DFT results

crystal; symmetry; system; lab value; method; remark; result
TiCoGa5; P4/mmm; -; -; PBE; -; "mass per unit volume 6.985 g/cc; ⟨d_NN⟩ 2.539 angstrom; a 4.084 angstrom; lattice parameter c 6.490 angstrom; mean bond length between the Ti site and its 12 nearest neighbours 2.834 angstrom"
ordered AlP0.25As0.75; Amm2; +5.4% shear strain between [001] and [010]; -; LDA; -; "strain energy 11.35 meV atom⁻¹; shear stress σ_s 3.098 GPa"
W2Ag; P-3m1; -; -; PBE; -; "ρλ figure of merit for basal-plane transport 9.452 10⁻¹⁶ Ω m²; ρλ product along [001] 8.015 10⁻¹⁶ Ω m²"
tin; Imma; -4.5% biaxial strain in the (001) plane, other dimensions held; -; PBE; doubtful; strain energy 52.46 meV atom⁻¹
Ge2BiSb3Se8; R3m; -; -; rev-vdW-DF2; -; ΔE_f -0.3 eV/atom
Y2InN3; P-3m1; -1% uniaxial strain along [0001]; -; PBE; -; atomic volume 14 Å3/atom
ordered Sn0.125Si0.375Ge0.5; Cm; -; -; GFN1-xTB (tight binding); -; atomic volume 24 Å3/atom
cubic zinc(II) selenide; -; +3% biaxial strain in the (001) plane; unstrained ZnSe (F-43m): band gap 2.7 eV (bulk); GW (G0W0 from PBE); -; calculated energy band gap 2.1 eV
ZrNbF6; Fm-3m; -3% biaxial strain in the (001) plane; -; PET-OMat-S (machine-learned potential); -; "strain energy 24.35 meV atom⁻¹; mean in-plane stress (negative in compression) -7.312 GPa"
Ti2MnRu; P4/mmm; -; -; r2SCAN; doubtful: it includes the strain energy of another functional's geometry; ΔE_f -0.5 eV/atom
Pt2Pd3Ge2Si3; P3m1; at 10 GPa; -; WC; -; DOS near E_F (about ±0.2 eV) 0.398 states/eV per atom
BaSrHfPbO6; Pmm2; -; -; PBE; -; "mass per unit volume 7.721 g/cc; ⟨d_NN⟩ 2.239 angstrom; a 5.965 angstrom; cell parameter along the b axis 5.996 angstrom; lattice parameter c 4.249 angstrom; mean bond length between the Pb site and its 5 nearest neighbours 2.152 angstrom"